{"compound": "cubic BaSnO3(100) on top of tetragonal Ba2SnO4(001), coincidence cell 2", "method": "r2SCAN+rVV10 with HSE06 band edges", "valence band discontinuity ΔE_v (positive if higher in BaSnO3) [eV]": -0.0730, "conduction band discontinuity ΔE_c (positive if higher in BaSnO3) [eV]": -1.91}
{"compound": "cubic Si(110) on top of tetragonal Ga2AsP(100) [zincblende (110)]", "method": "r2SCAN+rVV10 with HSE06 band edges", "valence band discontinuity ΔE_v (positive if higher in Si) [eV]": -0.0692, "conduction band discontinuity ΔE_c (positive if higher in Si) [eV]": -0.713}
{"compound": "cubic RbI(100) on top of cubic KI(100)", "method": "r2SCAN+rVV10 with HSE06 band edges", "valence band discontinuity ΔE_v (positive if higher in RbI) [eV]": -0.186, "conduction band discontinuity ΔE_c (positive if higher in RbI) [eV]": -0.291}
{"compound": "hexagonal BN(0001) on top of rhombohedral RbNdSe2(0001)", "method": "r2SCAN+rVV10 with HSE06 band edges", "remark": "4f levels left out", "valence band discontinuity ΔE_v (positive if higher in BN) [eV]": -4.36, "conduction band discontinuity ΔE_c (positive if higher in BN) [eV]": -1.35}
{"compound": "cubic LiCl(100) on top of monoclinic La2SiO5(100)", "method": "r2SCAN+rVV10 with HSE06 band edges", "valence band discontinuity ΔE_v (positive if higher in LiCl) [eV]": -0.969, "conduction band discontinuity ΔE_c (positive if higher in LiCl) [eV]": 0.683}
{"compound": "Fm-3m CdF2(110) on Pnma MoO3(100)", "method": "r2SCAN+rVV10 with HSE06 band edges", "valence band discontinuity ΔE_v (positive if higher in CdF2) [eV]": 1.16, "conduction band discontinuity ΔE_c (positive if higher in CdF2) [eV]": 3.18}
{"compound": "orthorhombic GeS(100) on top of tetragonal Ag4SiO4(101)", "method": "r2SCAN+rVV10 with HSE06 band edges", "valence band discontinuity ΔE_v (positive if higher in GeS) [eV]": 0.746, "conduction band discontinuity ΔE_c (positive if higher in GeS) [eV]": 0.637}
{"compound": "cubic RbF(100) on top of orthorhombic CsO(011)", "method": "r2SCAN+rVV10 with HSE06 band edges", "valence band discontinuity ΔE_v (positive if higher in RbF) [eV]": -4.62, "conduction band discontinuity ΔE_c (positive if higher in RbF) [eV]": -0.110}
{"compound": "TiO2(112) (I4_1/amd) on top of tetragonal Cu2HgGeS4(001)", "method": "r2SCAN+rVV10 with HSE06 band edges", "valence band discontinuity ΔE_v (positive if higher in TiO2) [eV]": -2.93, "conduction band discontinuity ΔE_c (positive if higher in TiO2) [eV]": -0.420}
{"compound": "cubic BaF2(110) on top of tetragonal AuBr(001)", "method": "r2SCAN+rVV10 with HSE06 band edges", "valence band discontinuity ΔE_v (positive if higher in BaF2) [eV]": -2.73, "conduction band discontinuity ΔE_c (positive if higher in BaF2) [eV]": 3.60}
{"compound": "P63/mmc GaS(0001) on P-3m1 HfS2(0001)", "method": "r2SCAN+rVV10 with HSE06 band edges", "valence band discontinuity ΔE_v (positive if higher in GaS) [eV]": 0.725, "conduction band discontinuity ΔE_c (positive if higher in GaS) [eV]": 1.16}
{"compound": "R-3c GaF3(01-12) on R-3c TeO3(01-12), fit 2", "method": "r2SCAN+rVV10 with HSE06 band edges", "valence band discontinuity ΔE_v (positive if higher in GaF3) [eV]": -1.75, "conduction band discontinuity ΔE_c (positive if higher in GaF3) [eV]": 2.87}